First-principles data

Crystal; Space group; Case; Method; Remark; Result
Mg₂ZrSiO₆; R3, no. 146; -; DFT (r2SCAN); doubtful: it includes the strain energy of another functional's geometry; energy of formation -3.17 eV per atom
Zr2Se3S; -; sheet, +1.5% biaxial strain in its plane; DFT (PBEsol); -; "hole mass (harmonic mean over directions) 0.182 m_e; energy relative to the unstrained cell 4.426 meV/atom; mean in-plane stress, positive in tension 1.188 N/m"
W2SSe3; -; sheet; DFT (PBE); -; theoretical band gap 1.59 eV
ordered Hf₀.₅Zr₀.₅Ge; P4/mmm, no. 123; -; DFT (LDA); -; energy of formation -0.76 eV per atom
Cd2STe; R3m; -; Stillinger-Weber (force field); -; "shear modulus (Hill average) 26.17 GPa; Young's modulus (Hill average) 66.60 GPa; elastic constant C11 81.97 GPa; elastic constant C12 30.46 GPa; elastic constant C13 29.95 GPa; elastic constant C33 94.60 GPa"
ordered In₀.₁₂₅Ga₀.₈₇₅Te; P3m1, no. 156; -; HSE06@PBE; -; theoretical smallest direct gap 0.924 eV
ordered Ge₀.₁₂₅Si₀.₈₇₅C; P3m1, no. 156; -1.5% [0001] uniaxial strain; DFT (r2SCAN); -; theoretical band gap 2.29 eV
LaMnZn2; P4/mmm; -; DFT (LDA); -; "density of states within about 0.2 eV of the Fermi level 0.806 states/eV per atom; spin polarisation near the Fermi level -10.23 %; largest spin moment on one atom 3.095 μB"
VAsBr; Cmmm, no. 65; P = 4 GPa; DFT (PBEsol); -; "lattice constant a 8.481 Å; lattice constant b 8.759 Å; lattice constant c 3.175 Å; density 5.795 g/cm³; mean distance to the nearest neighbour 2.413 Å; shortest distance from Br to its first shell of neighbours 2.435 Å"
Ir3Co3Al2; P-6m2; -; revPBE; -; net moment 0.48 μB per atom
ordered Hf₀.₅Ti₀.₅S₂; P-4m2, no. 115; -; DFT (r2SCAN); -; mean electron mass 0.21 electron masses
TiNbN2; P4/mmm; -; DFT (PBEsol); -; "lattice constant a 3.046 Å; lattice constant c 4.292 Å; density 7.037 g/cm³; mean distance to the nearest neighbour 2.146 Å"
ordered InP₀.₈Sb₀.₂; R3m, no. 160; biaxially strained by +1% in the (11-20) plane; vdW-DF-cx; -; theoretical band gap 0.00 eV
YAl₂N₃; P3m1, no. 156; -; DFT (PBE); -; volume 13.0 Å³ per atom
CsCl-type BePd; -; -; DFT (PBE); -; "Drude plasma energy (mean over directions) 7.050 eV; resistivity times mean free path, ρλ (mean over directions) 7.871 10⁻¹⁶ Ω m²"
C₅Si₇; P3m1, no. 156; -; DFT (PBEsol); -; "lattice constant a 3.127 Å; lattice constant c 16.58 Å; density 3.034 g/cm³; mean distance to the nearest neighbour 1.854 Å; shortest distance from Si to its first shell of neighbours 1.883 Å; longest distance from Si to its first shell of neighbours 1.927 Å"